crystal	case	method	remark	net reaction energy per atom removed [eV]
β-ZrF4(100) with one added ZrF4 unit	reaction Zr* + 4 F* + 4 HCOOH(g) → Zr(HCOO)4(g) + 4 HF(g) at the added Zr atom (originally bonded to 6 F), periodic surface cell, 1.54 nm² in area	rev-vdW-DF2//r2SCAN+rVV10	r2SCAN+rVV10 missed its lab check on which materials etch	2.38
fluorinated monoclinic HfO2(-111), with 18.3 F per nm²	reaction Hf* + 4 F* + 2 HCl(g) → Hf vacancy + HfF2Cl2(g) + 2 HF(g) at a top Hf atom (originally bonded to 6 F; already out on the surface, 6.3 Å from its lattice site), in a rebuilt form of the surface, 1.31 nm² cell	r2SCAN+rVV10	this method missed its lab check on which materials etch; the surface has many rebuilt forms, and lower ones may exist; the surface is metastable, as it has a lower form	2.96